| formula | space group | theory | volume [Å³/atom] |
|---|---|---|---|
| BaAl2HfO6 | R32 | DFT-LDA | 10.4 |